Simulation summary

AgGaSe₂O₈ (space group C2/m), T/K = 300 / r2SCAN meta-GGA / median group speed of heat-carrying modes in the direction of poorest heat conduction: 1.0 km s⁻¹ / median lifetime of phonons carrying heat along the worst-conducting direction: 1.0 ps
K4CdBr6 (space group R-3c) / r2SCAN+rVV10 / phonon cutoff frequency: 183 cm^-1 / ωLO,max at Γ: 183 cm^-1 / arithmetic mean of the phonon frequencies: 94 cm^-1 / ΘD from the first moment of the phonon DOS: 181 K / width of the widest forbidden frequency range between phonon bands: 0 cm^-1 / zero-point energy correction: 17.5 meV per atom
magnesium gallium sulfide (MgGa₂S₄) (space group I4̄) / r2SCAN meta-GGA / highest linear electro-optical (Pockels) coefficient: 2.40 pm/V / largest product of the cubed refractive index and the Pockels coefficient: 25.5 pm/V / maximum electro-optic figure of merit n³r/ε (ε along the field): 3.34 pm/V
gold monofluoride (AuF) (space group P2₁/m) / HSE06+SOC / electrical conductivity divided by relaxation time (undoped, third-best conducting axis, 300 K): 0.011 ×10¹⁸ per Ω m s / electrical conductivity divided by relaxation time (undoped, third-best conducting axis, 600 K): 0.24 ×10¹⁸ per Ω m s / electrical conductivity divided by relaxation time (undoped, third-best conducting axis, 900 K): 0.74 ×10¹⁸ per Ω m s
In₂Sc₄O₉ (space group P3̄c1), electrons / HSE06+SOC / thermoelectric power (TEP) at 900 K with doping of 1e+18 per cubic centimetre: -552 uV/K / thermoelectric power (TEP) at 900 K with doping of 1e+19 per cubic centimetre: -355 uV/K / thermoelectric power (TEP) at 900 K with doping of 1e+20 per cubic centimetre: -173 uV/K / thermoelectric power (TEP) at 900 K with doping of 1e+21 per cubic centimetre: -68 uV/K
barium beryllium fluoride (BaBeF₄) (space group Pnma) / r2SCAN meta-GGA / energy above hull (E_hull): 0.0 meV per atom / crystal binding energy relative to isolated atoms: 5.50 eV atom⁻¹ / crystal density: 4.49 g/cm³
Y₂SiO₇C (space group P1̄) / r2SCAN meta-GGA / average linear coefficient of thermal expansion (CTE) at 1000 K: 8.7 ×10⁻⁶ K⁻¹ / average linear coefficient of thermal expansion (CTE) at 1300 K: 8.8 ×10⁻⁶ K⁻¹
Zr3Cu4Si4 (space group Immm) / r2SCAN meta-GGA / one-dimensional r.m.s. amplitude of vibration of zirconium atoms at 0 K: 0.036 Å / one-dimensional r.m.s. amplitude of vibration of copper atoms at 0 K: 0.044 Å / one-dimensional r.m.s. amplitude of vibration of silicon atoms at 0 K: 0.047 Å